Task: estimate the PBE0-D3(BJ) result for the gas-phase reaction AlH2(Me-amd) → AlH + HMe-amd (HMe-amd: N,N'-dimethylacetamidine, Me-amd: N,N'-dimethylacetamidinate) (remark: not checked against measurements).
Answer: ΔH_298K of reaction 310.4 kJ/mol and ΔS_rxn (298 K, 1 bar) 144 J/(mol K)

Task: estimate the ωB97M-V//PBE0-D3(BJ) result for the gas-phase reaction SiCl(CH3)3 → Si(CH2)(CH3)2 + HCl (remark: not checked against measurements).
Answer: ΔH_298K of reaction 327.1 kJ/mol

Task: estimate the r2SCAN-D4//ωB97X-D3(BJ) result for the gas-phase reaction CH3CH2SH + Si(O)(OSiH3)3 → CH3CHSH + Si(OH)(OSiH3)3 (second reactant: a molecular model of a non-bridging oxygen, which is an Si-O radical; surface modeled: silica) (remark: not checked against measurements).
Answer: 298 K reaction enthalpy -122.7 kJ/mol

Q: What does PBE0-D3(BJ)//ωB97X-D3(BJ) give for SiH3N(CH3)2 + N2H4 → SiH3NHNH2 + HN(CH3)2 (gas-phase protonolysis)?
A: The 298 K reaction enthalpy is 1.9 kJ/mol.

Q: What does rev-vdW-DF2//PBE0-D3(BJ) give for the gas-phase reaction Ir(CH2CHCHCH2)Cp → Ir(CH2CHCHCH)Cp + H (remark: not checked against measurements)?
A: The ΔH_298K of reaction is 402.6 kJ/mol.

Q: What does PBE0-D3(BJ) give for the gas-phase reaction SiHMe3 → SiMe2 + CH4?
A: The ΔH_298K for the reaction is 229.5 kJ/mol and the ΔS_rxn at 298 K and 1 bar is 157 J/(mol K).

Q: What does r2SCAN-D4//ωB97X-D3(BJ) give for the gas-phase ligand exchange Cu(Me-amd) + AlCl3 → CuCl + Al(Me-amd)Cl2 (Me-amd: N,N'-dimethylacetamidinate) (remark: not checked against measurements)?
A: The 298 K reaction enthalpy is -136.7 kJ/mol.

Task: estimate the PW6B95-D3(BJ)//ωB97X-D3(BJ) result for the homogeneous gas reaction SiCl(CH3)3 + SiH3 → Si(CH3)3 + SiH3Cl (abstraction route).
Answer: 298 K reaction enthalpy 35.4 kJ/mol

Q: What does rev-vdW-DF2//PBE0-D3(BJ) give for the gas-phase reaction cyclo[C(CHCH2)CHCHCHCHCH] → cyclo[C(CCH)CHCHCHCHCH] + H2 (remark: not checked against measurements)?
A: The ΔH_298K of reaction is 168.5 kJ/mol.

Task: estimate the ωB97M-V//PBE0-D3(BJ) result for the gas-phase reaction Ti(OMe)4 + H2O → Ti(OH)(OMe)3 + MeOH (remark: not checked against measurements).
Answer: ΔH_298K for the reaction 8.9 kJ/mol, reaction Gibbs energy, ΔrG, at T = 298 K and p = 1 bar 1 kJ/mol, reaction Gibbs energy, ΔrG, at T = 500 K and p = 1 bar -6 kJ/mol and reaction Gibbs energy, ΔrG, at T = 700 K and p = 1 bar -13 kJ/mol

Q: What does r2SCAN-D4//ωB97X-D3(BJ) give for the gas-phase protolysis Ir(acac)3 + HCl → Ir(acac)2Cl + Hacac (Hacac: acetylacetone (enol), acac: acetylacetonate) (remark: the same calculation in ωB97M-V missed its lab check on transition metals' reaction enthalpies)?
A: The 298 K reaction enthalpy is 109.9 kJ/mol.

Q: What does PW6B95-D3(BJ)//ωB97X-D3(BJ) give for the gas-phase abstraction Co(tmeda)Cl2 + CH3 → Co(CH3N(CH3)CH2CHN(CH3)CH3)Cl2 + CH4 (tmeda: tetramethylethylenediamine) (remark: the same calculation in ωB97M-V missed its lab check on transition metals' reaction enthalpies; spin-contaminated)?
A: The 298 K reaction enthalpy is -66.5 kJ/mol.

Q: What does ωB97M-V//ωB97X-D3(BJ) give for the gas-phase insertion Si(CH3)3(N(CH3)2) + SiF2 → CH3N(CH3)Si(CH3)2SiF2CH3?
A: The 298 K reaction enthalpy is -117.0 kJ/mol, the ΔrG(100 °C, 1 bar) is -54.6 kJ/mol, the ΔrG(200 °C, 1 bar) is -37.1 kJ/mol, the ΔrG(300 °C, 1 bar) is -19.6 kJ/mol and the ΔrG(400 °C, 1 bar) is -2.3 kJ/mol.

Q: What does PBE0-D3(BJ) give for the gas-phase reaction SnH3(iBu) → SnH4 + Me2C=CH2 (remark: not checked against measurements)?
A: The ΔH_298K for the reaction is 93.0 kJ/mol and the ΔS_rxn at 298 K and 1 bar is 134 J/(mol K).

Q: What does r2SCAN-D4//PBE0-D3(BJ) give for the gas-phase reaction Ga(NEt2)3 + H2O → Ga(NEt2)2(OH) + HNEt2 (remark: not checked against measurements)?
A: The ΔH_298K for the reaction is -27.9 kJ/mol.

Task: estimate the CCSD(T)//ωB97X-D3(BJ) result for the gas-phase reaction SiCl(CH3)3 + Si(O)(OSiH3)3 → SiCl(CH2)(CH3)2 + Si(OH)(OSiH3)3 (second reactant: a molecular model of a non-bridging oxygen, which is an Si-O radical; surface modeled: silica) (remark: not checked against measurements).
Answer: 298 K reaction enthalpy -91.0 kJ/mol